DFT results

Q: What does r²SCAN give for a Si_i center in α-quartz SiO2 (space group P3221) (charge +2, C1 symmetry, local vibrational mode: the 3rd highest of 3 found about its light atoms, mostly of atoms other than the defect's Si, in a phonon gap) (remark: its lab check passed, but had no case like this; further local modes may be missing)?
A: The Δω_harm (¹⁶O → ¹⁸O at an O site 2.00 Å from the defect Si) is -29.3 cm^-1.

Q: What does r²SCAN give for In on Hf's site next to N on O's site in monoclinic HfO2 (space group P21/c) (charge +4, at a 3-fold site of O, C1 symmetry, local vibrational mode: the 3rd highest of 3) (remark: its lab check passed, but had no case like this; the structure may be metastable in r2SCAN)?
A: The change in harmonic vibrational frequency on ¹⁵N labelling of the ¹⁴N atom of the defect is -3.9 cm^-1.

Q: What does r²SCAN give for interstitial H in rutile SnO2 (space group P42/mnm) (charge +1, Cs symmetry, local vibrational mode: the highest of 3, mainly a stretch of O-H) (remark: rough, as the stretch pulls hard on its neighbours)?
A: The H→D isotope shift of the defect's harmonic vibrational frequency is -913.6 cm^-1, the harmonic H/D frequency ratio with the defect's H replaced by D is 1.374 and the Δω_harm (¹⁶O → ¹⁸O at an O site 0.99 Å from the defect H) is -11.0 cm^-1.

Task: estimate the r²SCAN result for the Sn_Zn-H_i associate in ZnO (charge +1, Cs symmetry, local vibrational mode: the 4th highest of 4, mostly of atoms other than the defect's H, in a phonon gap) (remark: its lab check passed, but had no case like this).
Answer: H→D isotope shift of the defect's harmonic vibrational frequency -5.9 cm^-1, harmonic H/D frequency ratio with the defect's H replaced by D 1.018 and Δω_harm (¹⁶O → ¹⁸O at an O site 0.97 Å from the defect H) -12.4 cm^-1

Task: estimate the r²SCAN result for the C_i-O_i associate in 4H-SiC (4H polytype, charge +2, Cs symmetry, local vibrational mode: the highest of 6 found about its light atoms, mainly a stretch of C-C) (remark: further local modes may be missing).
Answer: harmonic vibrational frequency shift on substituting ¹³C for the defect's ¹²C -39.5 cm^-1 and harmonic isotope shift ν(¹³C) − ν(¹²C) for one C neighbor 1.39 Å from the defect's C -16.1 cm^-1

Task: estimate the r²SCAN result for the H_i-O_i associate in zinc-blende SiGe (space group F-43m) (an ordered alloy, charge -1, Cs symmetry, local vibrational mode: the 5th highest of 8, mainly a stretch of Ge-O).
Answer: Δω_harm (¹⁶O → ¹⁸O at the defect O) -19.9 cm^-1

Q: What does r²SCAN give for the Ga_Si-C_i associate in Si (charge 0, C2v symmetry, local vibrational mode: the 2nd highest of 2, mainly a stretch of Ga-C)?
A: The harmonic vibrational frequency shift on substituting ¹³C for the defect's ¹²C is -22.3 cm^-1.

Q: What does r²SCAN give for the Si_Ga-O_i associate in InGaZnO4 (space group P2/m) (Ga and Zn ordered in rows, charge -1, C1 symmetry, local vibrational mode: the highest of 4) (remark: its lab check passed, but had no case like this)?
A: The Δω_harm (²⁸Si→³⁰Si at defect Si) is -2.3 cm^-1, the Δω_harm (¹⁶O → ¹⁸O at the defect O) is -38.5 cm^-1 and the Δω_harm (¹⁶O → ¹⁸O at an O site 1.66 Å from the defect Si) is -5.0 cm^-1.

Task: estimate the r²SCAN result for the Mn_Ga-H_i associate in GaN (charge 0, C3v symmetry, local vibrational mode: the highest of 3, mainly a stretch of N-H).
Answer: H→D isotope shift of the defect's harmonic vibrational frequency -925.7 cm^-1, harmonic H/D frequency ratio with the defect's H replaced by D 1.374 and harmonic ¹⁴N → ¹⁵N isotope shift for an N atom 1.02 Å from the defect H atom -6.4 cm^-1

Task: estimate the r²SCAN result for the B_Si-H_i associate in zircon-type HfSiO4 (charge 0, C1 symmetry, local vibrational mode: the 3rd highest of 4) (remark: its lab check passed, but had no case like this; may lie within the host's longitudinal optical band).
Answer: change in harmonic wavenumber when the defect's boron-11 atom is replaced by boron-10 28.5 cm^-1

Q: What does r²SCAN give for the C_Al-F_O associate in alpha-Al2O3 (space group R-3c) (charge +2, C1 symmetry, local vibrational mode: the highest of 3) (remark: its lab check passed, but had no case like this)?
A: The harmonic vibrational frequency shift on substituting ¹³C for the defect's ¹²C is -41.4 cm^-1.

Q: What does r²SCAN give for the C_O-H_i associate in HfZrO4 (space group Pc) (polar orthorhombic phase, Hf and Zr in alternate (001) planes, charge +1, at a 3-fold site of O, C1 symmetry, local vibrational mode: the highest of 4, mainly a stretch of C-H) (remark: the structure may be metastable in r2SCAN)?
A: The H→D isotope shift of the defect's harmonic vibrational frequency is -817.1 cm^-1, the harmonic H/D frequency ratio with the defect's H replaced by D is 1.366 and the harmonic vibrational frequency shift on substituting ¹³C for the defect's ¹²C is -8.2 cm^-1.

Task: estimate the r²SCAN result for the C_N-C_Si associate in β-Si3N4 (charge -1, Cs symmetry, local vibrational mode: the only one found about its light atoms, shared by the defect's C and C) (remark: further local modes may be missing).
Answer: harmonic isotopic shift Δν of the doubly labelled ¹³C₂ defect relative to the ¹²C₂ defect -56.3 cm^-1

Q: What does r²SCAN give for a N_O center in beta-Ga2O3 (space group C2/m) (charge +2, at a 3-fold site of O, C1 symmetry, local vibrational mode: the only one, mainly a stretch of O-N) (remark: its lab check passed, but had no case like this)?
A: The change in harmonic vibrational frequency on ¹⁵N labelling of the ¹⁴N atom of the defect is -20.3 cm^-1 and the Δω_harm (¹⁶O → ¹⁸O at an O site 1.37 Å from the defect N) is -25.9 cm^-1.